DFT results

Formula & System & Functional & Remark & BE(Mo 3d5/2) relative to the Fermi edge with single-line experimental calibration [eV] & E$_B$(Mo 3d5/2) − E$_B$(substrate Mo 3d5/2) [eV] \\
\hline
Mo(110), with half a layer of O in threefold hollows (2×1) & surface Mo atom (bonded to H, O and 10 Mo, and to Si of the adsorbate; 1.0 Å below the adsorbate-free surface's top heavy atom; one of 2 alike) beside intact adsorbed Si2H6, coverage 0.89 per nm² & RPBE ΔSCF on r2SCAN+rVV10 geometries & its lab check passed, but had no case like this; partly dissociated, with a bond stretched by over 18% & 227.95 & 0.05 \\